| Formula | Space group | Method | Remark | Result |
|---|---|---|---|---|
| VAuAl | P6_3/mmc | r2SCAN meta-GGA | not the ground state | theoretical density 9.606 g/cm^3; average nearest-neighbour interatomic distance 2.637 Å; unit-cell edge length a 4.421 Å; unit-cell parameter c 5.614 Å; average of the 14 shortest interatomic distances from the V site 2.898 Å |
| Hg2SnSiAs4 | I-42m | r2SCAN meta-GGA | - | theoretical density 6.698 g/cm^3; average nearest-neighbour interatomic distance 2.485 Å; unit-cell edge length a 5.854 Å; unit-cell parameter c 12.27 Å; average of the 4 shortest interatomic distances from the Si site 2.390 Å |
| Ge3S5Te | P31m | r2SCAN+rVV10 | - | theoretical density 4.345 g/cm^3; average nearest-neighbour interatomic distance 2.419 Å; unit-cell edge length a 6.056 Å; unit-cell parameter c 6.086 Å; average of the 6 shortest interatomic distances from the Ge site 2.475 Å |
| Ti2Ru3 | I4/mmm | r2SCAN meta-GGA | - | theoretical density 9.240 g/cm^3; average nearest-neighbour interatomic distance 2.599 Å; unit-cell edge length a 3.046 Å; unit-cell parameter c 15.46 Å; average of the 8 shortest interatomic distances from the Ti site 2.620 Å |
| AgGa3As2S2 | P-4m2 | HSE06 hybrid DFT | - | theoretical density 4.905 g/cm^3; average nearest-neighbour interatomic distance 2.408 Å; unit-cell edge length a 3.933 Å; unit-cell parameter c 11.62 Å; average of the 4 shortest interatomic distances from the S site 2.460 Å |
| HfTiMoPt | P4mm | r2SCAN meta-GGA | - | theoretical density 12.75 g/cm^3; average nearest-neighbour interatomic distance 2.766 Å; unit-cell edge length a 3.258 Å; unit-cell parameter c 6.348 Å; average of the 14 shortest interatomic distances from the Pt site 2.998 Å |
| CsSrP | P4/nmm | r2SCAN meta-GGA | - | theoretical density 3.552 g/cm^3; average nearest-neighbour interatomic distance 3.228 Å; unit-cell edge length a 5.379 Å; unit-cell parameter c 8.127 Å; average of the 4 shortest interatomic distances from the Sr site 3.062 Å |
| ZrWAlC | P-3m1 | r2SCAN meta-GGA | - | theoretical density 8.625 g/cm^3; average nearest-neighbour interatomic distance 2.348 Å; unit-cell edge length a 3.175 Å; unit-cell parameter c 13.86 Å; average of the 3 shortest interatomic distances from the W site 2.148 Å |
| MgScCu2 | P6_3/mmc | r2SCAN meta-GGA | - | theoretical density 4.929 g/cm^3; average nearest-neighbour interatomic distance 2.584 Å; unit-cell edge length a 4.406 Å; unit-cell parameter c 7.870 Å; average of the 14 shortest interatomic distances from the Sc site 2.977 Å |
| ZrAg2Au | I4/mmm | DFT (PBEsol) | - | theoretical density 11.81 g/cm^3; average nearest-neighbour interatomic distance 2.901 Å; unit-cell edge length a 4.217 Å; unit-cell parameter c 7.969 Å; average of the 12 shortest interatomic distances from the Zr site 2.928 Å |
| CrGa2Se4 | P-3m1 | r2SCAN+rVV10 | - | theoretical density 5.122 g/cm^3; average nearest-neighbour interatomic distance 2.433 Å; unit-cell edge length a 3.850 Å; unit-cell parameter c 12.81 Å; avg. 1NN shell distance (Se site) 2.512 Å |
| Ga3SbNAs3 | Pmm2 | r2SCAN meta-GGA | - | theoretical density 5.512 g/cm^3; average nearest-neighbour interatomic distance 2.344 Å; unit-cell edge length a 3.835 Å; b 3.837 Å; unit-cell parameter c 11.66 Å; average of the 4 shortest interatomic distances from the Sb site 2.759 Å |
| Sc3Bi2Te | C2/m | r2SCAN meta-GGA | - | theoretical density 7.079 g/cm^3; average nearest-neighbour interatomic distance 2.975 Å; average distance between Bi and its 6 nearest neighbours 2.979 Å |
| YScTi | I4mm | DFT (PBEsol) | - | theoretical density 4.326 g/cm^3; average nearest-neighbour interatomic distance 3.039 Å; unit-cell edge length a 3.212 Å; unit-cell parameter c 13.52 Å; average of the 12 shortest interatomic distances from the Ti site 3.116 Å |
| Pb2As2STe4 | R3m | r2SCAN+rVV10 | - | theoretical density 6.871 g/cm^3; average nearest-neighbour interatomic distance 2.874 Å; unit-cell edge length a 4.155 Å; unit-cell parameter c 53.68 Å; average of the 6 shortest interatomic distances from the As site 2.929 Å |
| W3Te | Pm-3n | r2SCAN meta-GGA | - | theoretical density 16.67 g/cm^3; average nearest-neighbour interatomic distance 2.642 Å; unit-cell edge length a 5.133 Å; average of the 14 shortest interatomic distances from the W site 2.983 Å |